Computed values

In2Ga2S3Te in Cm, sheet, 2 layers by HSE06@PBE → ionization energy 5.82 eV